Simulation summary

Calculations on the (010) surface of In3PAsSb [Cm] (6.5 Å film) with WC yield an E_vac − E_CBM of 4.5 eV.

With r²SCAN, we obtain for the delta-H4NBr (110) surface (11.2 Å slab) an E_vac − E_CBM of 1.5 eV.

Calculations on the TiSiO4 (100) surface [Pmn21] (4.2 Å slab) with PBE yield an E_vac − E_CBM of 6.2 eV.

With HSE06@PBE, we obtain for the (010) surface of CaCdS2O8 [Amm2] (3.5 Å film) an E_vac − E_CBM of 3.5 eV.

Calculations on the (010) surface of SnGe4Si [Imm2] (8.2 Å film, hydrogen-capped) with HSE06 yield an E_vac − E_CBM of 3.2 eV.

Calculations on the MgHf2O5 (001) surface [Cmcm] (10.4 Å slab) with PBE yield an E_vac − E_CBM of 1.7 eV.

Calculations on the GeSiO4 (010) surface [P21212] (7.0 Å slab) with HSE06@PBE yield an E_vac − E_CBM of 4.0 eV.

Calculations on the Rb2S (010) surface [Pnma] (7.6 Å slab) with SCAN yield an E_vac − E_CBM of 1.1 eV.